Simulation summary

Formula, System, Functional, Remark, Base-10 logarithm of the uptake rate on Mo(110) relative to HfO2 at 250 °C, Base-10 logarithm of the uptake rate on Mo(110) relative to HfO2 at 400 °C, Base-10 logarithm of the uptake rate on Mo(110) relative to HfO2 at 550 °C
clean molybdenum (110) versus OH-terminated amorphous HfO2 (6.7 OH/nm²), "initial uptake of MoCl5 with no inhibitor, p_precursor = 10 Pa", transition-state theory on optB88-vdW//r2SCAN+rVV10 (no better than guessing on published processes), "r2SCAN+rVV10 missed its lab check on sticking probabilities; first steps on ideal surfaces, not a film's selectivity; one patch of a glass that a learned potential made; this approach missed its lab check on selectivity; uptake on HfO2 may be too high; uptake on Mo(110) may be too high", 0.0, 0.0, 0.0